DFT results

revPBE+D3(BJ) predicts that a 2D slab of tetragonal BiOI (3-layer stack) has an electron affinity χ of 4.92 eV.
LDA gives rhombohedral ordered HgS0.6Se0.4 (11-20) (R3m, No. 160) (film 8.5 angstroms in thickness) an electron affinity χ of 4.79 eV.